With HSE06, we obtain for a missing Hf atom (v<sub>Hf</sub>) in polar orthorhombic HfO<sub>2</sub> in Pca2<sub>1</sub> (remark: v_Hf can rearrange into a lower defect) a metastable transition level ε(3-/2-) measured from the VBM of 2.12 eV and a metastable transition level ε(3-/2-) measured down from the CBM of 3.97 eV.
Calculations on a missing Mg atom (v<sub>Mg</sub>) in Cd<sub>4</sub>MgS<sub>5</sub> in R3m with HSE06 (remark: further charges may be stable) yield a transition level ε(0/2+) measured from the VBM of 0.78 eV, a transition level ε(0/2+) measured down from the CBM of 1.61 eV, a transition level ε(2-/0) measured from the VBM of 1.08 eV and a transition level ε(2-/0) measured down from the CBM of 1.30 eV.
Calculations on a (01-12) slab of GaLiRb<sub>2</sub>F<sub>6</sub> in R-3m (Rb-terminated, with F beneath, from the bulk band edges) with r2SCAN yield an ionization energy of 7.44 eV.
With r2SCAN, we obtain for a (021) slab of Li<sub>4</sub>Si<sub>2</sub>H in Cmmm (terminated by a half-occupied layer of Li, with Li and Si beneath) an outward shift δz of outer Li atoms with respect to mid-slab of -0.19 angstrom.